First-principles data

VPd6Cu2 (C2/m) | SevenNet-l3i5 (machine-learned potential) | volume 14 Å³/atom
trigonal Zr2Ni4GaSb (P-3m1), (10-10) face, 3.6 Å film | HSE | density of states within about 0.2 eV of the Fermi level 0.568 states/eV per atom
Mg3Y3Pd2Au (P-62m) | PET-MAD-S 1.6 (machine-learned potential) (remark: without LO-TO splitting) | top optical phonon 278 cm-1
orthorhombic MgCd2O3 (Cmc2_1) | SevenNet-l3i5+D3(BJ) (machine-learned potential) | volume 15 Å³/atom
Mg2Ir2Si (C2/m), Ag substituting for Ir, 1 in 12 | r2SCAN+SOC (remark: doubtful: it includes the strain energy of another functional's geometry) | substitution energy 2.0 eV
hexagonal V4GaC3 (P6_3/mmc) | TM | density of states within about 0.4 eV of the Fermi level 0.421 states/eV per atom
cubic Mg2AuAg (Fm-3m), (110) face, 11.5 Å film | GGA-PBEsol | calculated band gap 0.0 eV
monoclinic Mo3ScCo8 (C2), far pair | r²SCAN (remark: doubtful: the cells may be in different spin or electronic states, so their differences needn't come from the stated change) | interaction energy of the pair (negative for attraction) -2.476 eV
hexagonal tungsten silicide, Co_Si defect, 1 in 18 | TM (remark: doubtful: it includes the strain energy of another functional's geometry) | substitution energy 0.5 eV
La2Lu2Te2SeS (P2/m) | HSE | energy of formation -1.8 eV/atom
monoclinic Li2AgVS3Se (Cm) | GGA-PBEsol | onset of strong absorption (10 per μm) 1.843 eV | reflectance at 589 nm 21.87 % | refractive index at 589 nm 2.637 | extinction coefficient at 589 nm 0.522 | refractive index at 193 nm 1.903 | extinction coefficient at 193 nm 0.866
cubic indium monobismuthide (F-43m) | GGA-PBEsol | density of states within about 0.4 eV of the Fermi level 0.131 states/eV per atom
tetragonal Cs2MgCdAs2 (P-4m2) | GGA-PBEsol | elastic constant C44 11.70 GPa | Poisson's ratio (Hill average) 0.203 | longitudinal speed of sound in a polycrystal 2.866 km/s | transverse speed of sound in a polycrystal 1.750 km/s | elastic Debye temperature 184.4 K
tetragonal ZrW4O12 (I4/mmm), Ta_W defect, 1 in 8 | HSE | density of states within about 0.4 eV of the Fermi level 0.165 states/eV per atom
tetragonal NiZrP2 (P4/nmm) | PET-OMat-S (machine-learned potential) | volume 15 Å³/atom
tetragonal CrMnAl (I4mm), vanadium replacing Cr, 1 in 9 | MGGAC | density of states within about 0.4 eV of the Fermi level 0.592 states/eV per atom